r2SCAN+rVV10 gives the band of the Si-H stretch of SiH bonded to four Si (one mode per cell) at the reacting site before the step H* + H* → H2(g) (at an adatom and the nearest rest atom (Si-H and Ge-H)) on otherwise clean Si(111)-2×2 with adatoms (cell area 1.5 nm²) (remark: not checked against measurements) an infrared intensity per cell for polarization perpendicular to the surface of 63 km/mol.